r2SCAN gives a Zn atom (bonded to 4 O; 3.06 Å from the defect) at interstitial H (charge -1; as H on metal; nearest metals In at 1.8 Å, In at 2.8 Å, Zn at 3.1 Å, Ga at 3.1 Å and Zn at 3.3 Å) in a-InGaZnO$_{4}$ model prepared by cooling at 270 K/ps (remark: such values missed their lab check; a learned potential made the glass; usually not the lowest form at this charge) a ⁶⁷Zn NQCC (C_Q) of 40.8 MHz and an EFG asymmetry parameter η of 0.40.